Simulation summary

We ran rVV10 on Ti3S4Se2 (No. 156) (remark: without LO-TO splitting) and found that its highest zone-center phonon frequency is 359 cm⁻¹.

We ran PBEsol on YScN2 (No. 10) (remark: without LO-TO splitting) and found that its highest zone-center phonon frequency is 624 cm⁻¹.